CaMgF4 in C2/c, at 600 K
functional: r²SCAN
phonon frequency at 50% of cumulative κ$_{lat}$ (grain size 100 nm): 96 cm-1
phonon frequency at 90% of cumulative κ$_{lat}$ (grain size 100 nm): 318 cm-1